Computed values

We ran r²SCAN+D3(BJ) on LaYAl2O6 in I-42m (+3% biaxial strain in the (100) plane) and found that its electron effective mass is 0.65 m_e.
When GeSi7C8 in No. 156 (uniaxially strained by -0.75% along [0001]) is calculated with GFN1-xTB (tight binding), the electron effective mass is 0.60 m_e.